| crystal | system | method | remark | stable charge state with the Fermi level at the VBM of monolayer MoS$_2$ [e] | charge state with the lowest formation energy for E$_F$ at the CBM of ML MoS$_2$ [e] |
|---|---|---|---|---|---|
| (V_O + 2H) defect near the interface of amorphous HfO$_2$ with a MoS$_2$ monolayer | distance from interface 1 into the amorphous HfO$_2$: 1.1 Å | r2SCAN+rVV10 | one site in one model; shallow levels aren't counted; the passivant doesn't stay bonded at the defect; the defect moves or rebonds away from this site | 4 | 2 |
| an O dangling bond (backed by one Si) near the interface of amorphous SiO2 on monolayer MoS2 | 3.4 Å into the amorphous SiO2 from interface 2 | TASK | one site in one model; shallow levels aren't counted | 0.00 | -1 |